Computed values

r²SCAN run on SnHfF₆ (Fm3̄m) finished: mean electron effective mass = 0.81 electron masses
LDA run on ZnGeO3 (Amm2), +0.8% uniaxial strain along [010] finished: mean electronic relative permittivity = 3.389, long-wavelength refractive index (mean over directions) = 1.841
HSE06 run on Pt₃Li₂ (P3̄m1) finished: lowest optical phonon at the zone centre (negative if imaginary) = 31.01 cm⁻¹
r2SCAN+D3(BJ) run on Hf₂ZrS₅Se (Cm) finished: lattice constant a = 13.47 Å, lattice constant b = 3.664 Å, lattice constant c = 8.687 Å, density = 5.514 g/cm³, mean distance to the nearest neighbour = 2.552 Å, β of the conventional cell = 105.0 °